{"formula": "CuInTe2", "sg": "I-42d", "xc": "r2SCAN + spin-orbit coupling", "remark": "The undoped crystal's own electrons and holes change the coefficient by 10 μV/K or more up to 10¹⁸ per cm³ at 600 K and up to 10¹⁹ at 900 K, and the second set's often at heavier doping and lower temperature too. Those values, of which some even have their sign reversed, hang on the gap, and on giving electrons and holes the same relaxation time. r2SCAN usually makes a gap too narrow. HSE06 gives these bands a gap of 0.80 eV", "Seebeck coefficient Sa of the undoped material at 300 K [μV/K]": -395, "Seebeck coefficient Sa of the undoped material at 600 K [μV/K]": -198, "Seebeck coefficient Sa of the undoped material at 900 K [μV/K]": -151, "undoped c-axis Seebeck coefficient at 300 K [μV/K]": -376, "undoped c-axis Seebeck coefficient at 600 K [μV/K]": -179, "undoped c-axis Seebeck coefficient at 900 K [μV/K]": -109}
{"formula": "SrPdSi", "sg": "P213, No. 198", "xc": "HSE06 + spin-orbit coupling", "Seebeck coefficient S of the undoped material at 300 K [μV/K]": 8, "Seebeck coefficient S of the undoped material at 600 K [μV/K]": 17, "Seebeck coefficient S of the undoped material at 900 K [μV/K]": 25}
{"formula": "WMo2Te4Se2", "sg": "P3m1", "xc": "HSE06 + spin-orbit coupling", "Seebeck coefficient Sa of the undoped material at 600 K [μV/K]": -356, "Seebeck coefficient Sa of the undoped material at 900 K [μV/K]": -282}
{"formula": "Zn2GeSiAs4", "sg": "I-42m", "xc": "r2SCAN + spin-orbit coupling", "remark": "The undoped crystal's own electrons and holes change the coefficient by 10 μV/K or more up to 10¹⁹ per cm³ at 300 K, up to 10²⁰ at 600 K and up to 10²⁰ at 900 K, and the second set's often at heavier doping and lower temperature too. Those values, of which some even have their sign reversed, hang on the overlap, and on giving electrons and holes the same relaxation time. r2SCAN can close a real gap. HSE06 gives these bands a gap of 0.35 eV", "Seebeck coefficient S of the undoped material at 300 K [μV/K]": -46, "Seebeck coefficient S of the undoped material at 600 K [μV/K]": -38, "Seebeck coefficient S of the undoped material at 900 K [μV/K]": -32}
{"formula": "NbSe2Br2", "sg": "C2/m, No. 12", "xc": "HSE06 + spin-orbit coupling", "intrinsic S(900 K) along the σ_max axis [μV/K]": -1056, "zero-doping Seebeck coefficient at 900 K in the second most conductive principal direction [μV/K]": 578, "S (undoped, third-best conducting axis, 900 K) [μV/K]": 526}
{"formula": "chalcopyrite CuBSe2", "sg": "I-42d, No. 122", "xc": "r2SCAN + spin-orbit coupling", "Seebeck coefficient S of the undoped material at 900 K [μV/K]": -310}
{"formula": "Ba4In6O13", "sg": "Iba2", "xc": "r2SCAN + spin-orbit coupling", "remark": "The undoped crystal's own electrons and holes change the coefficient by 10 μV/K or more up to 10¹⁸ per cm³ at 900 K, and the second set's often at heavier doping and lower temperature too. Those values hang on the gap, and on giving electrons and holes the same relaxation time. r2SCAN usually makes a gap too narrow. HSE06 gives these bands a gap of 1.65 eV", "Seebeck coefficient S of the undoped material at 600 K [μV/K]": -287, "Seebeck coefficient S of the undoped material at 900 K [μV/K]": -195}
{"formula": "BaYCuSe3", "sg": "Cmcm", "xc": "HSE06 + spin-orbit coupling", "Seebeck coefficient S of the undoped material at 900 K [μV/K]": -254}